First-principles data

[hybrid DFT (HSE06)] Ag1 As2 La2 O1 (C2/m), +0.8% uniaxial strain along [001]: computed band-gap energy = 0.47 eV
[hybrid DFT (HSE06)] Pb5CdS3Te3 (P3m1): computed band-gap energy = 0.73 eV
[DFT (PBEsol)] HfSi2O6 (C222): computed band-gap energy = 4.92 eV
[DFT (PBEsol)] Na2 Se2 Sr1 (P-3m1), -2% biaxial strain in the (11-20) plane: computed band-gap energy = 2.38 eV
[hybrid DFT (HSE06)] Cs1 Se3 (P-1), on the lattice of CsS3: computed band-gap energy = 1.15 eV
[r2SCAN+rVV10] C16H8F6O6S2 (P-1): computed band-gap energy = 2.11 eV
[DFT (PBEsol)] Cu2SnSiCl12 (P-1): computed band-gap energy = 0.22 eV
[hybrid DFT (HSE06)] Be1 Hg1 P1 (P63/mmc), on the lattice of NaBeP: computed band-gap energy = 0.00 eV
[DFT (r2SCAN)] Ge3 S8 Sr2 (C2/m): computed band-gap energy = 0.78 eV
[LMBJ] As1 Bi1 Pb1 Se5 (P-1): computed band-gap energy = 1.31 eV
[HSEsol] Ge1 Si3 Te4 Ti2 Zr2 (C2): computed band-gap energy = 0.00 eV
[GW (G0W0 from HSE06)] Li2SrGeSe4 (I-42m): computed band-gap energy = 2.87 eV
[HISS] Mg2 Rh4 Si3 Sn1 Y2 (C2/m), P-1 order with 46% unlike pairs: computed band-gap energy = 0.00 eV
[PBEsol+SOC] cubic Pt3Al, +0.8% biaxial strain in the (110) plane: computed band-gap energy = 0.00 eV
[WC] In3GaAs2Sb2 (Fmm2), -1.5% biaxial strain in the (001) plane: computed band-gap energy = 0.00 eV
[hybrid DFT (HSE06)] Ag2 Ge1 S2 Se2 Zn1 (Fmm2): computed band-gap energy = 1.06 eV
[hybrid DFT (HSE06)] O10 P2 Sr2 U1 (C2/m): computed band-gap energy = 4.37 eV
[DFT (PBEsol)] Ca2 Pt1 Rh3 (R-3m): computed band-gap energy = 0.00 eV
[HSE06+D3(BJ)] S4 Te2 Ti2 V1 (P3m1), on the lattice of W2VS4Te2: computed band-gap energy = 0.00 eV
[DFT (PBEsol)] Co2 Ir1 Nb2 Ru3 (Pmm2): computed band-gap energy = 0.00 eV
[HSEsol] S2 Se4 Ta1 Ti2 (Cm), -1.5% biaxial strain in the (001) plane, other dimensions held: computed band-gap energy = 0.00 eV
[CAM-B3LYP] KTl3I4 (Cmmm): computed band-gap energy = 5.23 eV
[M06-SX] C6H8P2O4 (P21/c): computed band-gap energy = 3.20 eV
[vdW-DF2] Co1 Fe13 Ir2 (P4/mmm): computed band-gap energy = 0.00 eV
[hybrid DFT (HSE06)] Lu6O3N2 (C2/m): computed band-gap energy = 0.00 eV
[DFT (r2SCAN)] Nb3 Pt4 Si4 W1 (Pm): computed band-gap energy = 0.00 eV
[SOGGA] As2 O6 Ra1 (P-31m), +1.6% uniaxial strain along [1-100]: computed band-gap energy = 3.13 eV
[B3LYP] tetrachloromethane (C2/c): computed band-gap energy = 6.21 eV
[HSE12s+SOC] W2Ir3Ru3 (P-3m1): computed band-gap energy = 0.00 eV
[hybrid DFT (HSE06)] As1 Bi1 Ca2 O1 Sr2 (I4mm), -1.5% biaxial strain in the (110) plane: computed band-gap energy = 1.50 eV
[DFT (r2SCAN)] Pd6CoNi2Sn3 (C2/m): computed band-gap energy = 0.00 eV
[DFT (PBEsol)] Ag1 Bi2 Sb1 (P2/m), on the lattice of AgSn2Sb: computed band-gap energy = 0.00 eV